chalcopyrite CdGeP2 (I-42d): theory against experiment

Density: lab: 4.48 g/cm³ (chalcopyrite); 4.62 g/cm³ (chalcopyrite, from lattice constants); 4.626 g/cm³ (chalcopyrite, single crystal, directly measured density); 4.618 g/cm³ (chalcopyrite, X-ray) | calculated: PBEsol 4.627 g/cm³; r²SCAN+D4 4.62 g/cm³; HSEsol 4.69 g/cm³; optB86b-vdW 4.54 g/cm³; HSE06+D3 4.74 g/cm³; PBE 4.437 g/cm³; r2SCAN 4.565 g/cm³; r²SCAN+rVV10 4.62 g/cm³; HSE06 4.56 g/cm³; r²SCANh 4.59 g/cm³
Pressure slope of the gap: lab: 97 meV/GPa (300 K, absorption) | calculated: r2SCAN 91.1 meV/GPa